rMGGAC predicts that a two-dimensional structure of WTe2 has an electron affinity of 3.6 eV. DFT-HSE06 gives the GaSb (001) surface [P42/mnm] (6.5 Å film) an electron affinity of 4.6 eV. In the lab, GaSb (F-43m) shows an electron affinity of 4.1 eV. DFT-HSE06 gives the (100) surface of Ga2BN2P [Imm2] (8.0 Å film) an electron affinity of 3.5 eV. vdW-DF-cx gives the Sr2PtH6 (110) surface [Cmce] (10.2 Å film) an electron affinity of 1.8 eV. DFT-r2SCAN gives the HgZn2Te3 (010) surface [Imm2] (6.6 Å film) an electron affinity of 3.7 eV. DFT-HSE06 gives a Te substitutional on Se in a sheet of Th2S2SeH2 (1 in 4) an electron affinity of 4.0 eV. HISS gives a neutral vacancy on the S sublattice in a sheet of HfSn2S2Se4 (27-atom cell) (remark: doubtful) an electron affinity of 5.1 eV. r²SCAN+D3(BJ) gives the ScAgSe2 (100) surface [P212121] (4.0 Å film) an electron affinity of 3.9 eV. DFT-r2SCAN gives a two-dimensional structure of CdAt2 an electron affinity of 3.7 eV. DFT-r2SCAN predicts that the Ti2FeCoSb2 (11-20) surface [R3m] (6.2 Å film) (remark: doubtful) has an electron affinity of 4.1 eV. DFT-PBEsol gives the rutile-type SiO2 (100) surface (8.4 Å film) an electron affinity of 4.1 eV. When SiO2 (amorphous) is measured, the electron affinity is 0.9 eV (300 K, approximate). rev-vdW-DF2 gives the InHBr (001) surface [C2/m] (13.4 Å film) an electron affinity of 3.1 eV. DFT (LDA) gives a two-dimensional structure of Sn3S4Se2 an electron affinity of 5.5 eV. DFT-PBEsol gives the MgZn2F6 (10-10) surface [P-31m] (4.4 Å film) an electron affinity of 3.4 eV. r²SCAN+rVV10 predicts that the KNaCdSnS4 (100) surface [I-4] (7.0 Å film) has an electron affinity of 3.8 eV. WC gives the (110) surface of CdZnO2 [Cmc21] (9.1 Å film) (remark: doubtful: the cells may differ in a second way, such as a distortion that only some of them made, so their differences needn't come from the stated change) an electron affinity of 4.7 eV. DFT-PBEsol predicts that the PbS (010) surface [P21/m] (6.0 Å film) has an electron affinity of 4.1 eV. When PbS (Fm-3m) is measured, the electron affinity is 4.6 eV (300 K). HSE03 gives the Ca4O3F2 (110) surface [C2/m] (12.6 Å film) an electron affinity of 1.4 eV. rev-vdW-DF2 predicts that a two-dimensional structure of La2SeF2Cl2 [R-3m] (2 layers) has an electron affinity of 4.2 eV. r²SCAN+SOC gives the YTaO4 (110) surface [Pmn21] (9.7 Å film) (remark: doubtful: the cells may differ in a second way, such as a distortion that only some of them made, so their differences needn't come from the stated change) an electron affinity of 2.4 eV. PBEsol+D3 gives the CuGa2AsSe2 (010) surface [Cmc21] (10.3 Å film) an electron affinity of 4.1 eV. HISS predicts that the Al3B2As5 (100) surface [Imm2] (5.6 Å film) has an electron affinity of 5.1 eV. SG4 gives the AlB3As4 (11-20) surface [R3m] (7.0 Å film) an electron affinity of 4.5 eV. DFT-r2SCAN predicts that the Sr5N2Se2 (100) surface [C2/m] (11.5 Å film) has an electron affinity of 2.2 eV. DFT-HSE06 gives a neutral vanadium antisite on the Br site (next to 3 V) in a sheet of V2CdBr6 (27-atom cell) (remark: not the ground state; doubtful) an electron affinity of 3.6 eV. HISS predicts that a (110) thin film of RbK4F5 (about 11 Å thick ({321} on the underlying cubic axes), with Na for the outermost K) has an electron affinity of 1.0 eV. HISS gives the Cd2SeTe (010) surface [Cm] (4.5 Å film) an electron affinity of 3.2 eV. DFT-r2SCAN gives the (010) surface of CsSnF2Br [Cm] (3.6 Å film) an electron affinity of 2.2 eV. rVV10 predicts that a two-dimensional structure of Pt2SSe2Te [P21] (2 layers) (remark: doubtful) has an electron affinity of 4.8 eV. DFT-HSE06 predicts that the Cd4HgSeTe4 (010) surface [Cm] (9.1 Å film) has an electron affinity of 3.8 eV. DFT-PBEsol predicts that the Ba3SiO (001) surface [Pnma] (3.7 Å film) has an electron affinity of 2.1 eV. PBEsol+D3(BJ) predicts that the Al3B2P4As (010) surface [Cm] (7.1 Å film) has an electron affinity of 4.5 eV.